Simulation summary

Ag2Br8NpSr (#2)
functional: r2SCAN+U
nearest neighbours (Ag–Br): 2.62 Å
nearest neighbours (Np–Br): 2.75 Å
nearest neighbours (Sr–Br): 3.01 Å

ordered Hf0.5Zr0.5O2 (#65)
functional: r2SCAN shifted to the HSE06 gap
refractive index at 589 nm (along a): 2.04
refractive index at 589 nm (along b): 2.04
refractive index at 589 nm (along c): 2.15

AmRbTe2 (#166)
functional: r2SCAN+rVV10
nearest neighbours (Am–Te): 3.16 Å
nearest neighbours (Rb–Te): 3.64 Å

CuAuZn2 (I4/mmm)
functional: r2SCAN
interband ε2 (3 eV): 10
interband ε2 (5 eV): 5.1

Br4Rb2V (#139)
functional: r2SCAN+U+rVV10
quadrupole coupling size (V): 1.91 MHz
highest NQR line (V): 0.409 MHz

Gd2InSbO7 (Imma)
functional: r2SCAN
nearest neighbours (Sb–O): 1.97 Å
nearest neighbours (In–O): 2.13 Å
nearest neighbours (Gd–O): 2.23 Å

Fe6Ge6Yb (#191)
functional: r2SCAN
electrons per atom (filled shells, Ge 4s): 1.4
band centre from the Fermi level (filled shells, Ge 4s): -9.22 eV
electrons per atom (filled shells, Ge 4p): 2.9
band centre from the Fermi level (filled shells, Ge 4p): -3.94 eV

Pt2Pu (#227)
functional: r2SCAN
nearest neighbours (Pt–Pt): 2.72 Å
nearest neighbours (Pu–Pt): 3.19 Å

SrPtZn2Ge (Imm2)
functional: r2SCAN
formation energy: -0.55 eV/atom

La2Ag2O2TeSe (P4mm)
functional: r2SCAN
elastic constant (C11): 138 GPa
elastic constant (C12): 49.8 GPa
elastic constant (C13): 48.7 GPa
elastic constant (C33): 84.2 GPa
elastic constant (C44): 31.3 GPa
elastic constant (C66): 43.3 GPa

AuBaP (#63)
functional: r2SCAN+rVV10
volume: 27.2 Å³/atom

Al2Au3Cu2 (#71)
functional: r2SCAN
states at the Fermi level: 0.19 per eV per atom